formula  theory  formation energy [eV per atom]
chalcopyrite BCuSe2  r²SCAN  -0.19